First-principles data

[r²SCAN] Zn at the coincidence interface of Cu(111) with Si-terminated 3C-SiC(111), one solute atom per 0.72 nm², matched at 13:9 surface cells, rotated by 13.9°, SiC strained by -1.4% and -1.4% (remark: not checked against measurements; an idealized interface, with no sites tried inside the SiC; the conductor would break within itself first): E_seg^FS, solute from a bulk substitutional site in Cu to the Cu fracture surface (negative = binding) = -0.25 eV
[r²SCAN] non-crystalline In–Ga–Zn oxide with [In]:[Ga]:[Zn] = 1:4:1, O atom (bonded to 1 In and 3 Ga; to 1 In and 2 Ga without the defect; 2.91 Å from the defect) at an O vacancy holding two H (charge 0; as two H on metals; the missing O was bonded to 3 Ga; nearest metals Ga at 1.8 Å, Ga at 2.0 Å, Ga at 2.4 Å, Ga at 2.8 Å and Zn at 3.2 Å) (remark: not checked against measurements; a learned potential made the glass; with the core hole its sign may differ): O 1s binding energy shift in the initial-state approximation, relative to the O mean in the pristine film = -0.25 eV, defect-induced initial-state shift in the O 1s binding energy of the same atom = 0.11 eV
[r2SCAN on r2SCAN+rVV10 geometries] OH/H-terminated Si(100)-(2×1) (one of each per dimer, all OH on the same side of the dimer row), intact adsorbed EtOH, coverage = 0.85/nm2: ΔE_vac (adsorbate-covered minus adsorbate-free surface) = 0.11 eV
[r2SCAN+rVV10] OH- and NH-terminated β-Si3N4(0001) (6.0 OH/nm², 6.0 NH/nm²), reaction Mo(CO)6 → Mo(CO)5* + CO, lateral cell area: 1.50 nm² (remark: not checked against measurements; the slab has a lower form): adsorbed-product state energy with respect to the isolated reactants = 0.43 eV, ΔE_r for non-interacting reactants going to non-interacting products = 0.58 eV, energy of desorption of the volatile product = 0.15 eV
[r2SCAN + T-matrix and Boltzmann transport] zinc-blende aluminium arsenide (space group F-43m, No. 216), point defect O_i, charge state -2, free-carrier scattering neglected, defect concentration 1 × 10²⁰ cm⁻³ (remark: this method missed its lab check on dopants that give free carriers; the defect's scattering is probably a little low): average phonon-defect relaxation rate 1/τ at 0.5 THz, force-constant change only = 0.041 ns⁻¹, average phonon-defect relaxation rate 1/τ at 1 THz, force-constant change only = 0.72 ns⁻¹, average phonon-defect relaxation rate 1/τ at 1.5 THz, force-constant change only = 3.9 ns⁻¹, average phonon-defect relaxation rate 1/τ at 2 THz, force-constant change only = 15 ns⁻¹, average phonon-defect relaxation rate 1/τ at 3 THz, force-constant change only = 97 ns⁻¹, average phonon-defect relaxation rate 1/τ at 4 THz, force-constant change only = 140 ns⁻¹
[r2SCAN+rVV10] La-doped wurtzite Al0.67Sc0.33N with La on 16.7% of cation sites, (0001) film, ε_xx = ε_yy = +2%, single SQS cell (Al24Sc16La8N48) (remark: not checked against measurements): static dielectric constant perpendicular to c at fixed strain = 13.54, low-frequency dielectric constant for E ∥ c, clamped cell = 17.77
[transition-state theory on optB88-vdW//r2SCAN+rVV10] clean Mo(110), reaction C6H17N2Si* + H2O → SiMe2(NMe2)2 + OH* at a full inhibitor layer of bis(dimethylamino)dimethylsilane (bound by SiMe2(NMe2)2 → SiC6H17N2* + ½ H2; 2.0 per nm²), supercell area 1.54 nm², p_gas = 10 Pa (remark: r2SCAN+rVV10 missed its lab check on layers' densities and losses; other bonds change too): base-10 logarithm of the reverse rate coefficient in s⁻¹ at 250 °C = 1.0, k_B T² d ln k_des/dT for the gaseous product at 250 °C = 0.96 eV, log10 of the first-order rate constant for desorption of the gaseous product in s⁻¹ at 250 °C = 11.9
[RPBE] CoSi2 (space group Fm-3m), interstitial Cl (remark: not checked against measurements; a host atom left its site as it relaxed; may depend on the cell's size): formation energy relative to the most stable Cl site in the extreme Co-rich limit, where a native defect has zero formation energy = 2.39 eV, formation energy relative to the most stable Cl site in the extreme Si-rich limit, where a native defect has zero formation energy = 3.03 eV, defect formation energy relative to the lowest-energy Cl site, with chemical potentials halfway between their extremes = 2.58 eV
[r2SCAN-D4//ωB97X-D3(BJ)] gaseous C2F, name: fluoroethynyl radical: ionization energy (adiabatic) = 11.00 eV
[LDA] rutile TiO2 with 1 Sc for Ti and 1 F for O in 16 formula units, lowest arrangement found, stress-free, space group Cm, the ideal rutile cell's axes a ≤ b (remark: not checked against measurements; functionals disagree on how polar it is; the cell is polar, so this may be a frozen ferroelectric's response; undoped rutile TiO2 comes out much too soft; includes local shifts around the defects): point-charge polarization with formal ionic charges = 3.4 μC cm⁻²
[LDA] layered hexagonal (held flat) ZnO with Li on 8.33% of the cation sites and In on 8.33% of the cation sites, stress-free, one quasi-random Zn40Li4In4O48 cell (remark: not checked against measurements): a lattice parameter = 3.394 Å, cell length c = 4.442 Å
[harmonic free energies on RPBE//rev-vdW-DF2] CO adlayer on the Si-terminated ZrSi2(021) surface (c < a < b), simulation cell of 0.92 nm² in the surface plane (remark: not checked against measurements; rough, and ignores reactions): equilibrium surface coverage at 200 °C under 10 Pa of CO = 0.0 per nm², equilibrium surface coverage at 300 °C under 10 Pa of CO = 0.0 per nm², equilibrium surface coverage at 400 °C under 10 Pa of CO = 0.0 per nm²